Calculated properties

Crystal & Functional & Interlayer binding energy per unit area [meV Å⁻²] & Interlayer distance [angstrom] & Interface dipole [eV] \\
\hline
1L-Mg(OH)2/1L-InSe & r2SCAN+rVV10 & 11.8 & 2.49 & -0.137 \\
1L-InOBr/1L-BiTeI & r2SCAN+rVV10 & 9.33 & 3.58 & 0.0126 \\